Calculated properties

transition-state theory on HSE06-D3(BJ)//r2SCAN+rVV10 predicts that the reaction O-[C3H9Si]* + Ru(EtCp)(dmpd) → O-Ru(EtCp)* + [C3H9Si]dmpd (Ru(EtCp)(dmpd) = (2,4-dimethylpentadienyl)(ethylcyclopentadienyl)ruthenium) at a full inhibitor layer of (dimethylamino)trimethylsilane (bound by SiMe3(NMe2) + H* → SiC3H9* + C2H7N; 0.7 per nm²) on methylated amorphous SiO2 (a model of SiOCH), with 2.8 Si-CH3 and 1.4 OH per nm² (1.45 nm² cell, gas at 10 Pa) (remark: not checked against measurements; one patch of a glass that a learned potential made; the slab may have a lower form; with estimated vibrations) has a log10 of the rate constant of the reaction from the adsorbed state in s⁻¹ (250 °C) of -19.2.